Simulation summary

When LaZnSbO (space group P4/nmm) is calculated with PBE, the formation energy is -1.75 eV/atom. We ran HSE06 on LaAl(BO3)2 (space group R-3) and found that its formation energy is -3.03 eV/atom. We ran r²SCAN on Ba2Zn3Si2O9 (space group R3) and found that its formation energy is -2.56 eV/atom. We ran r2SCAN+rVV10 on Ta11W3Pt2S2 (space group P4mm) and found that its formation energy is -0.42 eV/atom. When Ti2TaCo6Ge3 (space group P-3m1) is calculated with r²SCAN, the formation energy is -0.42 eV/atom. When ordered Ba0.5Sr0.5HfO3 (space group Imm2) is calculated with r²SCAN, the formation energy is -3.64 eV/atom. When K3LuCl6 (space group P21/c) is calculated with PBE, the formation energy is -2.16 eV/atom. We ran PBE on Sr3Lu2O5Br2 (space group I4/mmm) and found that its formation energy is -2.88 eV/atom. We ran r²SCAN on Ba2Zn2Pt2F3 (space group P4/nmm) and found that its formation energy is -2.34 eV/atom. We ran PBE+U on LaCu3Fe4O12 (space group Im-3) and found that its formation energy is -1.60 eV/atom. We ran r²SCAN on BaCdS2 (space group P3m1) and found that its formation energy is -1.47 eV/atom. We ran r²SCAN on CsCuBeS2 (space group Cmme) and found that its formation energy is -1.02 eV/atom. When hafnium oxide (space group P4/nmm) is calculated with HSE06, the formation energy is -3.39 eV/atom. Measurements on HfO2 (phase not stated) find a formation enthalpy of -1113 kJ/mol (298 K). We ran r²SCAN on Ni2Sb3Te (space group P21) and found that its formation energy is -0.17 eV/atom. When ThIr2C (space group P6222) is calculated with r²SCAN, the formation energy is -0.45 eV/atom. We ran PBE0 on strontium hexafluorotitanate (space group R-3m) and found that its formation energy is -3.80 eV/atom. When Al3RhO6 (space group R3) is calculated with r2SCAN+rVV10, the formation energy is -2.72 eV/atom. We ran r2SCAN+U+rVV10 on Mn2VBr6 (space group Pnnm) and found that its formation energy is -1.19 eV/atom. We ran r2SCAN+D4 on Hg7Al2Cl8 (space group P-1) and found that its formation energy is -1.04 eV/atom. When CsClF4 (space group Immm) is calculated with r2SCAN+rVV10, the formation energy is -1.62 eV/atom. When CsLaS2 (space group R3m) is calculated with r2SCAN+rVV10, the formation energy is -2.18 eV/atom. When KRu(PO4)2 (space group C2/m) is calculated with r²SCAN, the formation energy is -1.99 eV/atom. When Cs3SF (space group Pnma) is calculated with PBE, the formation energy is -1.65 eV/atom. We ran r2SCAN+rVV10 on magnesium indium telluride (space group I-42m) and found that its formation energy is -0.60 eV/atom.